{"formula": "Ti-Ta-Al compound TiTaAl₂", "sg": "Pmmm, no. 47", "case": "neutral tantalum-site vacancy (V_{Ta}), simulation box of 32 atoms", "xc": "PBE", "mean density of states in a window of roughly ±0.4 eV centred on EF [states/eV per atom]": 0.670}